Computed values

Formula & Symmetry & System & Method & Remark & Specific surface energy [J m-2] \\
\hline
Bi1 Ga2 P1 & I-42d & (110) face, t_film = 4.2 Å & DFT-HSE06 & doubtful: it includes the strain energy of another functional's geometry & 0.39 \\
Au2 Mg1 Y1 Zn2 & P-3m1 & (11-20) face, t_film = 6.7 Å & DFT-HSE06 & doubtful: it includes the strain energy of another functional's geometry & 1.19 \\
La1 O1 P1 Zn1 & P4/nmm & (100) face, t_film = 8.0 Å & r2SCAN+rVV10 & - & 1.16 \\
Cd1 In1 S1 Sb1 & R3m & (11-20) face, t_film = 11.0 Å & HSEsol & doubtful: it includes the strain energy of another functional's geometry & 0.34 \\
Pd2Ag2Al & I4/mmm & (110) surface, 8.2 Å film & DFT-HSE06 & doubtful: it includes the strain energy of another functional's geometry & 1.18 \\
Cu1 Ta1 Ti1 & P4/nmm & (100) face, t_film = 9.5 Å & WC & doubtful: it includes the strain energy of another functional's geometry & 2.40 \\
Br1 F2 Rb1 & R-3m & (11-20) face, t_film = 9.1 Å & optB88-vdW & doubtful: it includes the strain energy of another functional's geometry & 0.23 \\
Ag3 Ga1 Mg1 Zn1 & P21/m & (100) face, t_film = 14.8 Å & DFT-r2SCAN & - & 1.01 \\
C1 Sc1 Sn1 Zr1 & P63mc & (10-10) face, t_film = 11.6 Å & r2SCAN+SOC & doubtful: it includes the strain energy of another functional's geometry & 2.06 \\
Lu1 Na1 Se2 & R-3m & (11-20) face, t_film = 10.0 Å & sX-LDA & doubtful: it includes the strain energy of another functional's geometry & 0.90 \\
C1 Ge9 & Imm2 & (100) face, t_film = 5.8 Å & PET-MAD-S 1.6 (machine-learned potential) & - & 1.07 \\
Ir3 Ru1 & R-3m & (11-20) face, t_film = 8.1 Å & TM & doubtful: it includes the strain energy of another functional's geometry & 3.62 \\
Ga1 O3 Sc1 & P63/mmc & (10-10) face, t_film = 5.7 Å & SevenNet-0 (machine-learned potential) & - & 0.72 \\
Au1 Ca1 In2 & Cmcm & (001) face, t_film = 11.3 Å & MACE-MPA-0 (machine-learned potential) & - & 0.71 \\
Ag3 Al4 Zn4 & P-1 & (100) face, t_film = 4.7 Å & PET-OMAD-S (machine-learned potential) & - & 1.05 \\
Cd2 O1 Te1 & I-42d & (110) face, t_film = 4.1 Å & DFT-PBEsol & - & 0.27 \\
Pb1 S1 & P63/mmc & (11-20) face, t_film = 8.1 Å & DFT-r2SCAN & - & 0.30 \\
P3 Pd4 Sr2 & I-4m2 & (100) face, t_film = 8.4 Å & DFT-r2SCAN & - & 1.19 \\
Al1 N2 Ru1 Ti4 & P-6m2 & (11-20) face, t_film = 7.3 Å & DFT-PBEsol & - & 2.56 \\
As1 Ba1 F1 & C2/m & (010) face, t_film = 8.9 Å & rev-vdW-DF2 & doubtful: it includes the strain energy of another functional's geometry & 0.49 \\
Au4 Ta1 & I4/mmm & (110) face, t_film = 8.2 Å & DFT-HSE06 & doubtful: it includes the strain energy of another functional's geometry & 1.41 \\
C1 In2 N1 V4 & P-3m1 & (10-10) face, t_film = 10.3 Å & DFT-PBEsol & - & 2.42 \\
Mo1 N3 Zr2 & C2/m & (100) face, t_film = 17.1 Å & DFT-PBEsol & - & 2.47 \\
Al1 Cd1 S1 Sb1 & R3m & (11-20) face, t_film = 8.5 Å & r2SCAN+SOC & doubtful: it includes the strain energy of another functional's geometry & 0.47 \\